DFT results

1. LaLuO3 (lanthanum lutetium oxide) (space group P3m1, No. 156): MACE-MPA-0 (machine-learned potential) (remark: doubtful: the cell is unstable against strain in DFT) c11 169.3 GPa, c12 150.2 GPa, c13 74.77 GPa, c33 147.1 GPa, c44 49.59 GPa
2. AlNaSi (space group P4/nmm, No. 129), under biaxial strain of +2.25% in the (001) plane, other dimensions fixed: PBEsol computed band gap 0.0 eV; vs experiment: unstrained AlNaSi (P4/nmm): band gap 0 eV (a metal, no gap)